interstitial O near the interface of HfO2/SiO2 on Si0.5Ge0.5(001) strained to Si (0.8 Å into the amorphous SiO2 from interface 1, the upper (001) face of Si0.5Ge0.5 against SiO2, bonded to 2 Si at charge 0, bonded to 2 Si at charge -2) was studied in HSE (remark: one site in one model; includes a wider rearrangement of the stack; its rebonding leaves an atom further out short of a bond; not converged with the cell's size; its depth differs with its charge; this method missed its lab check; includes rebonding), where its vertical charge transition level above the Si$_{0.5}$Ge$_{0.5}$ VBM (charge -1 → -2) equals 1.17 eV, its ionic relaxation energy in charge state -2 after a vertical transition from charge state -1 equals 0.43 eV and its ΔQ between the relaxed geometries of charge states -1 and -2 equals 31.4 amu^½ Å.
Within HSE, H_i near the SiO$_{2}$/Si$_{0.5}$Ge$_{0.5}$(001) interface, Si$_{0.5}$Ge$_{0.5}$ coherently strained to Si (host a-SiO$_{2}$, depth from interface 2: 1.1 Å, bonded neighbors: 1 O at q = +1, 1 Si at q = -1) (remark: one site in one model; its rebonding leaves an atom further out short of a bond; this method missed its lab check; includes rebonding) is found to have a vertical charge transition level above the Si$_{0.5}$Ge$_{0.5}$ VBM (charge 0 → +1) of -0.15 eV, an ionic relaxation energy in charge state +1 after a vertical transition from charge state 0 of 0.36 eV and a ΔQ between the relaxed geometries of charge states +1 and 0 of 6.0 amu^½ Å.